According to r²SCAN, the (0 1 0) surface of monoclinic Ti6Pd2Cu2La2Sr13O35 (#8) (on: anion) has an anion-site hydrogen adsorption energy ΔE_ads of -1.55 eV.
At the r²SCAN level, the (3-1-21) surface of rhombohedral Al4Pt3Ni (#146) (non-spin-polarized) shows a surface energy σ of 1.86 J/m^2.
At the r²SCAN level, Sr3LuScO6 (C2) shows a D_calc of 5.60 g/cm³, a decomposition energy (negative if stable) of 183 meV per atom and a cohesive energy E_c of 6.01 eV per atom.
According to the study of doping limits (r²SCAN, against HSE06's band edges), tetragonal BeZnMg2Se4 (#82) has a p-type pinning energy relative to the VBM of 0.00 eV and a depth of the n-type pinning level below the bottom of the conduction band of 0.39 eV.